DFT results

r²SCAN+rVV10 gives LiYZr2N4 (R-3m) a B0 of 147 GPa.